Simulation summary

Calculations on BaAsS3 (P21/c) with HSE06 yield a theoretical Eg^dir of 2.71 eV.
With r²SCAN, we obtain for MgIn2O2Cl4 (C2/m) a DOS effective mass of electrons mde of 0.47 m_0, a minimum directional electron effective mass of 0.38 m_0, a m*e along the heaviest axis of 0.58 m_0, a vertical energy gap from the conduction band edge to the next band up of 1.80 eV, a hole DOS mass of 7.38 m_0 and a lowest hole effective mass in any crystal direction of 2.84 m_0.
With r²SCAN+rVV10, we obtain for TlInO2Cl2 (P21/m) an enthalpy of formation of -1.30 eV atom⁻¹.
Calculations on CaSnS2 (P21/c) with HSE06 yield a theoretical Eg^dir of 1.21 eV.
With r²SCAN+rVV10, we obtain for a (111) slab of rock-salt nickel hydride (nonmagnetic calculation) a work function φ of 5.30 eV.
Calculations on L12 TiPd3 (Pm-3m) with r²SCAN+rVV10 yield a magnetic moment of 0.00 μ_B/atom.
With VASP (PBEsol with hybrid band edges), we obtain for Ga-doped (10^18.7 cm⁻³) GeSi with x_Si = 50% and a growth temperature of 450 °C a log10 of the hole concentration in cm⁻³ of 18.70, an acceptor energy level of 0.0256 eV and a supersaturation expressed as a chemical potential difference of -0.142 eV.
With r²SCAN+rVV10, we obtain for Ta3BS (Cmcm) a density of 13.32 g/cm^3, an energy relative to the most stable decomposition products of 79 meV atom⁻¹, a cohesive energy Ec of 7.62 eV atom⁻¹ and a density of states at the Fermi level of 0.35 per eV per atom.